Within rVV10, As substituting for Te (As_Te) (site 2 of 3) in HfPt3Se5Te3 in No. 156 (1 out of 9) is found to have a substitution energy of 0.48 eV.
Within PBEsol, Au substituting for Ir (Au_Ir) in MnIrPtGa in No. 119 (1 out of 8) is found to have a substitution energy of 0.86 eV.
Si substituting for Ga (7-fold site) in Y3Cu2Ga7 in C2/m (1 in 21) was studied in MACE-MPA-0 (machine-learned potential), where its substitution energy equals 0.29 eV.
Mn substituting for Sn (Mn_Sn) in chalcopyrite zinc tin diarsenide (1 out of 10) was studied in OFR2 (remark: doubtful: it includes the strain energy of another functional's geometry), where its substitution energy equals 0.92 eV.
Ba substituting for Na (Ba_Na) in sodium hexafluorobismuthate in No. 148 (1 out of 4) was studied in r2SCAN (remark: doubtful), where its substitution energy equals -3.69 eV.
Cu substituting for Ag (Cu_Ag) (3-fold site) in Ag4TeO4S in No. 198 (1 out of 16) was studied in PBEsol, where its substitution energy equals 0.26 eV.
Within r2SCAN, N substituting for Se (N_Se) (3-fold site) in LaRh6Se8 in No. 148 (1 out of 16) is found to have a substitution energy of 1.66 eV.
Within GAM, P substituting for O (P_O) (site 1 of 5) in indium orthovanadate-I (1 out of 32) (remark: doubtful: it includes the strain energy of another functional's geometry) is found to have a substitution energy of 5.70 eV.
Si substituting for As in In3AsSSe2 in Pmn21 (1 in 4) was studied in SCAN+rVV10 (remark: doubtful: it includes the strain energy of another functional's geometry), where its substitution energy equals 1.54 eV.
Within r2SCAN, Pt substituting for Cu (Pt_Cu) in Pd3CuGa2 in No. 123 (1 out of 4) is found to have a substitution energy of 0.11 eV.
Within HSE06, Ti substituting for Ru (Ti_Ru) in FeSi-type ruthenium monosilicide (1 out of 16) (remark: doubtful: it includes the strain energy of another functional's geometry) is found to have a substitution energy of 0.75 eV.
Cd substituting for Mg (Cd_Mg) in dimagnesium tricarbide in No. 12 (1 out of 24) was studied in r2SCAN+SOC, where its substitution energy equals 2.20 eV.
Ta substituting for Zr in SrLa2ZrO6 in R3 (1 in 4) was studied in r2SCAN, where its substitution energy equals 2.89 eV.
Pt substituting for Rh (Pt_Rh) (site 2 of 2) in NbRh in No. 51 (1 out of 12) was studied in BEEF-vdW (remark: doubtful: it includes the strain energy of another functional's geometry), where its substitution energy equals -0.48 eV.
In substituting for Cd (In_Cd) in SnCdSe2 in No. 123 (1 out of 8) was studied in PET-MAD-S 1.6 (machine-learned potential), where its substitution energy equals 0.08 eV.
W substituting for Cu (W_Cu) in L12 AuCu3 in No. 221 (1 out of 24) was studied in LDA (remark: doubtful: it includes the strain energy of another functional's geometry), where its substitution energy equals 2.18 eV.